Simulation summary

## CdAt2 (space group P-3m1)
r2SCAN+rVV10 results
mean atomic volume: 38.6 Å³ per atom

## As6 Be2 Ca3 O20 Si2 Ti1 (space group #165)
r²SCAN results
magnitude of the Be quadrupole coupling constant: 0.119 MHz
highest nuclear quadrupole resonance frequency of beryllium: 0.059 MHz
electric field gradient Vzz at Ti: -1.32 ×10²¹ V/m²
quadrupole asymmetry parameter for titanium: 0.00
magnitude of the Ti quadrupole coupling constant: 7.91 MHz
highest nuclear quadrupole resonance frequency of titanium: 1.69 MHz

## B4 Er1 Re1 (space group #55)
r²SCAN results
N(EF) with SOC: 0.24 per eV per atom

## Hf1 O12 Rb2 W3 (space group #166)
r²SCAN results
per-atom electron population of the occupied O(2p) states: 4.9
DOS-weighted average of E − E_VBM over occupied O 2p states: -2.21 eV

## Br4 Cs2 I2 Pd1 (space group #139)
r2SCAN+rVV10 results
in-plane (ab) electron effective mass: 1.6 m₀
electron effective mass along the c axis: 0.070 m₀

## Dy1 Os2 Si2 (space group #139)
r²SCAN results
remark: metallic, and in good metals electrons carry most of the heat
ratio of bulk to shear moduli (K/G): 1.96
longitudinal speed of sound: 5.03 km/s
transverse sound velocity: 2.77 km/s
Debye velocity: 3.09 km/s
θD: 360 K
κph,min: 0.90 W m⁻¹ K⁻¹

## Pb2 S4 U1 (space group #55)
r2SCAN+rVV10 shifted to the HSE06 gap results
long-wavelength limit of the optical refractive index n∞: 2.75
electronic dielectric constant: 7.57
refractive index at 589 nm: 3.08
birefringence Δn at long wavelengths: 0.167
refractive-index anisotropy at 589 nm: 0.250
threshold energy for direct absorption of 1 per micrometer: 2.13 eV

## Ba1 In1 Sn1 (space group #194)
r²SCAN results
average Bader charge of Ba: 1.23 e
average Bader charge of In: -0.31 e
average Bader charge of Sn: -0.92 e